Computed values

Task: estimate the ωB97M-V/C-PCM//B3LYP-D4 result for the aqueous cleavage of the Si-O bond of Si(CH2SiH3)(OH)2-OSiH3 (a cluster model of a low-k film or a silane's monolayer) by F⁻ (extra explicit waters: 3, etchant: 1 M, mechanism: associative) (remark: this method missed its lab check).
Answer: G_rel of the reactant complex (RC) at 25 °C, with the infinitely separated reactants set to zero 13.5 kJ mol⁻¹, G_rel of the 1st TS (forming Si–F bond, 25 °C, zero at separated reactants) 40.5 kJ mol⁻¹, ΔG(separated reactants → intermediate adduct) at 25 °C 34.0 kJ mol⁻¹, Gibbs energy of the Si–O cleavage transition state (TS2) at 25 °C measured from the reactants at infinite separation 62.4 kJ mol⁻¹ and Gibbs free energy change from the separated reactants to the product complex at 25 °C 29.5 kJ mol⁻¹

Task: estimate the r²SCAN+rVV10//rev-vdW-DF2 result for the reaction CHCHCHCH(C)O* + O* → CHCCHCH(C)O* + OH* on Mo(111) (remark: not checked against measurements).
Answer: surface reaction energy ΔE, each adsorbate in its own cell 0.64 eV

Task: estimate the RPBE//rev-vdW-DF2 result for the reaction CH3C(C)C* → CH3CC* + C* on Rh(111) (remark: not checked against measurements).
Answer: surface reaction energy ΔE, each adsorbate in its own cell 0.15 eV

Q: What does r²SCAN+rVV10 give for the etch step (*C)3SiF + HF(g) → (*C)2SiF2 + *CH (HF breaking the Si-C back bond) on 4H-SiC(0001), with one H on each top Si atom (0.98 nm² cell) (remark: on the hexagonally stacked one of this polytype's two terraces; charges from the smooth valence density)?
A: The transition-state Bader charge q of the reacting carbon atom is -2.60 e, the transition-state Bader charge q of the reacting silicon atom is 2.90 e, the transition-state Bader charge q of the reacting fluorine atom is -0.79 e and the transition-state Bader charge q of the reacting hydrogen atom is 0.56 e.

Task: estimate the transition-state theory on rev-vdW-DF2//r²SCAN+rVV10 result for the reaction MoF6 → MoF5* + F* at a full inhibitor layer of aniline (bound by aniline → C6H6N* + ½ H2; 2.0 per nm²) on clean (110) surface of tungsten (10 Pa gas pressure, 1.48 nm² cell) (remark: not checked against measurements; an unconfirmed saddle; other bonds change too; with estimated vibrations).
Answer: log10(k_−1/s⁻¹) for the reverse step at 400 °C 5.5

Q: What does optB88-vdW//rev-vdW-DF2 give for cyclo[CH(SiCl2)CHCHCHCH] on the Ni termination of δ-Ni2Si(100) (cell axes b < a < c) (remark: the same calculation in rev-vdW-DF2 missed its lab check)?
A: The energy of formation from HCl(g), SiH4(g), CH4(g) and H2(g) is 1.38 eV.

Task: estimate the DFT-HSE06 result for a Si vacancy near the interface of SiO2 on the polar faces of 4H-SiC (3.2 Å into the 4H-SiC from interface 1, the Si face, (0001), of 4H-SiC against SiO2, at a site bonded to 4 C) (remark: one site in one model; the defect moves or rebonds away from this site; this method missed its lab check).
Answer: thermodynamic transition level ε(+1/-1) relative to the valence band maximum of amorphous SiO2 4.01 eV and depth of the (+1/-1) defect level below the conduction band edge of amorphous SiO2 3.47 eV

Q: What does r²SCAN+rVV10 give for a t-ZrO2 (112) slab in vacuum (P42/nmc, 8 cation layers) (Miller indices referred to a 3.6 × 3.6 × 5.2 Å cell, under -3% biaxial strain, clean surfaces) (remark: this method missed its lab check; it may have no barrier to the lower form; only metastable)?
A: The cation interlayer relaxation Δd_1,2 vs. bulk (counted from the surface inward, top and bottom averaged) is -13.3 %, the cation interlayer relaxation Δd_2,3 vs. bulk (counted from the surface inward, top and bottom averaged) is 4.4 %, the cation interlayer relaxation Δd_3,4 vs. bulk (counted from the surface inward, top and bottom averaged) is 1.0 % and the cation interlayer relaxation Δd_4,5 vs. bulk (counted from the surface inward, top and bottom averaged) is -2.6 %.